Calculated properties

Compound, Symmetry, Case, Functional, Remark, Electron effective mass [electron masses]
monoclinic lithium metatitanate, -, "(100) biaxial strain, ε = +1%", DFT (PBE), doubtful, 1.81
lithium bismuth zirconium oxide LiBiZr₂O₆, "C2/m, No. 12", -, DFT (r2SCAN), doubtful, 0.86
In2Ga2AlN5, R3m, -, DFT (PBEsol), -, 0.09
SnTiCaSrO₆, "P4mm, No. 99", -, DFT (PBE), doubtful, 0.68